We ran r²SCAN+SOC on LaNiSb2 (P4/nmm) and found that its near-Fermi-level density of states (DOS, window half-width ≈ 0.2 eV) is 0.633 states/eV per atom.
We ran r²SCAN+rVV10 on Ti2VMoN2 (Imm2) and found that its near-Fermi-level density of states (DOS, window half-width ≈ 0.2 eV) is 0.646 states/eV per atom.
When Ti2C (Cmcm) is calculated with LDA, the near-Fermi-level density of states (DOS, window half-width ≈ 0.2 eV) is 0.513 states/eV per atom.
When LaNi4Sn (Cmmm) is calculated with LDA+U+SOC, the near-Fermi-level density of states (DOS, window half-width ≈ 0.2 eV) is 0.749 states/eV per atom.
We ran WC on Nb4GeC2Sb (P-6m2) and found that its near-Fermi-level density of states (DOS, window half-width ≈ 0.2 eV) is 0.531 states/eV per atom.
When CaRuRhP2 (I-4m2) (on the lattice of SrRuRhP2) is calculated with PBEsol, the near-Fermi-level density of states (DOS, window half-width ≈ 0.2 eV) is 0.353 states/eV per atom, the free-carrier plasma energy averaged over all directions is 3.836 eV, the ωp (basal plane) is 4.019 eV, the Drude ħω_p (c-axis component) is 3.441 eV, the directionally averaged resistivity–mean free path product is 18.29 10⁻¹⁶ Ω m² and the ab-plane ρ × λ is 17.50 10⁻¹⁶ Ω m².
We ran r²SCAN on Ni2Au (Fd-3m) and found that its near-Fermi-level density of states (DOS, window half-width ≈ 0.2 eV) is 0.903 states/eV per atom, its free-carrier plasma energy averaged over all directions is 5.478 eV and its directionally averaged resistivity–mean free path product is 6.817 10⁻¹⁶ Ω m².
When AgAuS2 (C2/m) (+2% uniaxial strain along [100], other dimensions held) is calculated with LDA (VWN), the near-Fermi-level density of states (DOS, window half-width ≈ 0.2 eV) is 0.124 states/eV per atom.
We ran r²SCAN+SOC on Mo2Pt3Ag3 (Amm2) and found that its near-Fermi-level density of states (DOS, window half-width ≈ 0.2 eV) is 0.941 states/eV per atom.
When ordered Si1.5Ge0.5C (I-4m2) (+3% biaxial strain in the (100) plane) is calculated with PBEsol, the near-Fermi-level density of states (DOS, window half-width ≈ 0.2 eV) is 0.206 states/eV per atom, the free-carrier plasma energy averaged over all directions is 4.885 eV, the directionally averaged resistivity–mean free path product is 17.69 10⁻¹⁶ Ω m² and the mean in-plane normal stress in the tension-positive convention is 4.653 GPa.
When LiMoOsIn (F-43m) is calculated with HSE12s, the near-Fermi-level density of states (DOS, window half-width ≈ 0.2 eV) is 0.025 states/eV per atom, the VRH shear modulus G is 50.10 GPa, the E_VRH is 138.6 GPa, the elastic modulus C11 is 273.1 GPa, the elastic modulus C12 is 159.0 GPa and the elastic modulus C44 is 45.94 GPa.
We ran r²SCAN on TiRh2Al3 (Pm) and found that its near-Fermi-level density of states (DOS, window half-width ≈ 0.2 eV) is 0.462 states/eV per atom, its free-carrier plasma energy averaged over all directions is 3.111 eV and its directionally averaged resistivity–mean free path product is 18.64 10⁻¹⁶ Ω m².
We ran HSE06 on Cu2C (Fm-3m) and found that its near-Fermi-level density of states (DOS, window half-width ≈ 0.2 eV) is 0.382 states/eV per atom and its average Fermi velocity is 8.823 10⁵ m/s.
We ran HSE06 on YAgCu (I4mm) and found that its near-Fermi-level density of states (DOS, window half-width ≈ 0.2 eV) is 0.337 states/eV per atom, its average Fermi velocity is 6.490 10⁵ m/s, its VRH shear modulus G is 30.80 GPa, its E_VRH is 81.41 GPa, its elastic modulus C11 is 99.96 GPa and its elastic modulus C12 is 55.79 GPa.
We ran HSE06 on ScTiN (P3m1) and found that its near-Fermi-level density of states (DOS, window half-width ≈ 0.2 eV) is 0.522 states/eV per atom and its average Fermi velocity is 3.278 10⁵ m/s.
We ran r²SCAN on Cu2GeS3 (Imm2) and found that its near-Fermi-level density of states (DOS, window half-width ≈ 0.2 eV) is 0.063 states/eV per atom.
We ran rev-vdW-DF2 on IrGa2 (P-62m) and found that its near-Fermi-level density of states (DOS, window half-width ≈ 0.2 eV) is 0.377 states/eV per atom.
We ran HSE06 on ordered In0.8Ga0.2As0.2Sb0.8 (R3m) (at 1.5 GPa) and found that its near-Fermi-level density of states (DOS, window half-width ≈ 0.2 eV) is 0.020 states/eV per atom.
When CuNiSb (F-43m) is calculated with MS2, the near-Fermi-level density of states (DOS, window half-width ≈ 0.2 eV) is 0.465 states/eV per atom and the average Fermi velocity is 8.548 10⁵ m/s.
When ScTiAuGa (P4mm) is calculated with LAK, the near-Fermi-level density of states (DOS, window half-width ≈ 0.2 eV) is 0.821 states/eV per atom and the average Fermi velocity is 3.083 10⁵ m/s.
We ran HSE06 on ScMn5 (F-43m) (remark: not the ground state) and found that its near-Fermi-level density of states (DOS, window half-width ≈ 0.2 eV) is 0.799 states/eV per atom, its spin polarisation near the Fermi level is -38.31 % and its largest atomic spin magnetic moment is 4.499 μB.
When ZrNb3C4 (Cmmm) is calculated with r²SCAN, the near-Fermi-level density of states (DOS, window half-width ≈ 0.2 eV) is 0.341 states/eV per atom.
When Si3Se4 (C2/m) is calculated with r²SCAN, the near-Fermi-level density of states (DOS, window half-width ≈ 0.2 eV) is 0.276 states/eV per atom.
When B2 PdAl (Pm-3m) is calculated with TM, the near-Fermi-level density of states (DOS, window half-width ≈ 0.2 eV) is 0.320 states/eV per atom and the average Fermi velocity is 10.29 10⁵ m/s.